First-principles data

rSCAN gives Cd2PCl (R-3m) a density of electronic states g(E) within roughly 0.2 eV on either side of the Fermi level of 0.144 states/eV per atom. DFT (PBEsol) gives IrPdNi2Si2Ge2 (No. 6) (under biaxial strain of +1.5% in the (001) plane, other dimensions fixed) a density of electronic states g(E) within roughly 0.2 eV on either side of the Fermi level of 0.313 states/eV per atom, a strain energy of 7.625 meV per atom and an average in-plane stress (tensile positive) of 5.634 GPa. MS2 predicts that 1T-PtSe2 has a density of electronic states g(E) within roughly 0.2 eV on either side of the Fermi level of 0.186 states/eV per atom and an average electron speed at the Fermi level of 4.548 10⁵ m/s. DFT (r2SCAN) predicts that δ-Al3Ni2 has a density of electronic states g(E) within roughly 0.2 eV on either side of the Fermi level of 0.234 states/eV per atom.